Computed values

Within transition-state theory on r²SCAN+rVV10 (no better than guessing on published processes), the initial uptake of tricarbonyl(2,3-dimethylbutadiene)ruthenium after the inhibitor pyridine (100 Pa; a full layer wherever it stays) on clean TiN(100) vs. amorphous Si3N4 (4.3 NH2/nm², 4.3 NH/nm²) (gas-phase precursor at a pressure of 10 Pa) (remark: this method missed its lab check on sticking probabilities; first steps on ideal surfaces, not a film's selectivity; one patch of a glass that a learned potential made; the slab has a lower form; this approach missed its lab check on selectivity; uptake on TiN(100) may be too low) is found to have a log10 of the uptake rate on TiN(100) over that on Si3N4 (150 °C) of -54.9, a log10 of the uptake rate on TiN(100) over that on Si3N4 (250 °C) of -45.0 and a log10 of the uptake rate on TiN(100) over that on Si3N4 (350 °C) of -38.3.